Computed values

- α-molybdenum tetrachloride [No. 12], in the NbCl<sub>4</sub> lattice: rev-vdW-DF2 net magnetic moment 0.2 μB per atom
- Sc5FeTe4 [I4/m], at 0.5 GPa: BEEF-vdW volume 25 Å³ per atom
- Ga2AlN2P [Imm2]: GAM lowest optical phonon at the zone centre (negative if imaginary) 153.7 cm⁻¹, onset of strong absorption (10 per μm) 3.063 eV, reflectance at 589 nm 24.09 %, refractive index at 589 nm 2.921, extinction coefficient at 589 nm 0.131, refractive index at 193 nm 2.518
- rhombohedral Sc<sub>2</sub>TiInO<sub>6</sub> [No. 146]: hybrid DFT (HSE06) net magnetic moment 0.1 μB per atom
- tetragonal Ba<sub>2</sub>Au<sub>3</sub>Al<sub>4</sub>As [No. 115]: PET-MAD-S 1.6 (machine-learned potential) bulk modulus 69 GPa
- tetragonal InPbTe<sub>2</sub> [No. 123]: DFT-PBEsol formation energy -0.3 eV per atom
- rhombohedral Ni<sub>2</sub>Se<sub>3</sub> [No. 148]: optB86b-vdW density of states within about 0.2 eV of the Fermi level 0.601 states/eV per atom
- monoclinic Sr<sub>2</sub>LuInTe<sub>4</sub> [No. 10], at p = 2 GPa: hybrid DFT (HSE06) (remark: doubtful: the gap is so narrow that the bands may be crossed or inverted) computed smallest direct gap 0.839 eV
- orthorhombic SnGe<sub>11</sub> [No. 21], -1.5% isotropic strain within the (010) plane: DFT (r2SCAN) lattice constant a 5.667 Å, lattice constant b 17.43 Å, lattice constant c 5.667 Å, density 5.444 g/cm³, mean distance to the nearest neighbour 2.461 Å, shortest distance from Ge to its first shell of neighbours 2.447 Å
- C40 vanadium disilicide: DFT (r2SCAN) lattice constant a 4.534 Å, lattice constant c 6.322 Å, density 4.741 g/cm³, mean distance to the nearest neighbour 2.472 Å, shortest distance from V to another atom 2.490 Å [experiment: a = 4.562 Å (hexagonal), density = 4.71 g/cm³ (CrSi2 type, X-ray density)]
- Fe5Co2Pt2Ni [P4mm], -1.2% biaxial strain in the (100) plane: DFT-PBEsol net magnetic moment 1.8 μB per atom
- tetragonal Al<sub>4</sub>SnSiSe<sub>2</sub> [No. 82]: mBJ mean electron effective mass 0.40 electron masses
- monoclinic Bi<sub>3</sub>As<sub>5</sub>Te<sub>6</sub> [No. 6], +1% isotropic strain within the (001) plane: N12 volume 29 Å³ per atom
- tetragonal Y<sub>4</sub>Pd<sub>3</sub>Pt [No. 123]: MACE-MPA-0 (machine-learned potential) volume 22 Å³ per atom
- triclinic CaNbVO<sub>6</sub> [No. 2], 67% unlike-species pairs, P-1 ordering: DFT (r2SCAN) (remark: doubtful) mean electron effective mass 2.03 electron masses
- cubic Rb<sub>2</sub>AgYF<sub>6</sub> [No. 225]: hybrid DFT (HSE06) lattice constant a 9.184 Å, density 4.130 g/cm³, mean distance to the nearest neighbour 2.402 Å
- tetragonal RuCo<sub>8</sub> [No. 139]: DFT (r2SCAN) formation energy 0.0 eV per atom
- monoclinic POF [No. 4], uniaxially strained by +2.4% along [001]: revM06 computed band gap 7.2 eV
- tetragonal Ni<sub>2</sub>CoCuIn<sub>8</sub> [No. 89]: DFT-PBEsol formation energy -0.1 eV per atom
- hexagonal RuB (ruthenium monoboride) [No. 187]: PET-OMAD-S (machine-learned potential) volume 10 Å³ per atom
- monoclinic C<sub>10</sub>H<sub>6</sub>Tl<sub>2</sub>F<sub>4</sub>N<sub>4</sub> [No. 12], at p = 1 GPa: rVV10 volume 12 Å³ per atom
- orthorhombic Pd<sub>3</sub>S [No. 63], uniaxially strained by +1.5% along [100]: PET-MAD-S 1.6 (machine-learned potential) volume 16 Å³ per atom
- tetragonal HgBr (mercurous bromide) [No. 139]: GW (G₀W₀@HSE06) computed band gap 4.0 eV
- triclinic C<sub>4</sub>H<sub>10</sub>Br<sub>2</sub>CuN<sub>10</sub> [No. 2]: rVV10 lowest optical phonon at the zone centre (negative if imaginary) 54.67 cm⁻¹
- CH7N7O4 [Pc]: EV93 (remark: doubtful) hole mass (harmonic mean over directions) 5.388 m_e
- tetragonal PtAg<sub>3</sub> [No. 139]: DFT (r2SCAN) elastic constant C13 124.0 GPa, elastic constant C33 161.2 GPa, elastic constant C44 60.24 GPa, Poisson's ratio (Hill average) 0.370, longitudinal speed of sound in a polycrystal 3.804 km/s, transverse speed of sound in a polycrystal 1.727 km/s
- tetragonal TiRhPtZn [No. 119]: MACE-MPA-0 (machine-learned potential) elastic constant C11 279.9 GPa, elastic constant C12 90.35 GPa, elastic constant C13 161.5 GPa, elastic constant C33 271.6 GPa, elastic constant C44 78.13 GPa, highest zone-centre vibration of the computed cell 260.3 cm⁻¹
- rhombohedral CaAgCl<sub>6</sub> [No. 166], in the BaAgCl<sub>6</sub> lattice: DFT (r2SCAN) mean distance to the nearest neighbour 2.539 Å, mean distance from the Ca site to its 6 nearest neighbours 2.953 Å
- monoclinic Rb<sub>4</sub>IrS<sub>4</sub> [No. 12]: DFT (r2SCAN) (remark: not the ground state; without LO-TO splitting) highest zone-center phonon frequency 376 cm⁻¹
- SrIrNi [Imma], +0.8% uniaxial strain along [100]: DFT (r2SCAN) density of states within about 0.2 eV of the Fermi level 0.701 states/eV per atom, energy relative to the unstrained cell 0.616 meV/atom, uniaxial stress, positive in tension 1.036 GPa
- orthorhombic NiSi (nickel monosilicide) [No. 59], shear strain of +3.6% between the [100] and [001] directions: LAK density of states within about 0.2 eV of the Fermi level 0.257 states/eV per atom, mean Fermi velocity 6.076 10⁵ m/s
- tetragonal HfFe<sub>2</sub>In [No. 123]: MACE-MPA-0 (machine-learned potential) shear modulus (Hill average) 69.45 GPa, Young's modulus (Hill average) 176.0 GPa, elastic constant C11 221.9 GPa, elastic constant C12 68.87 GPa, elastic constant C13 92.37 GPa, elastic constant C33 184.9 GPa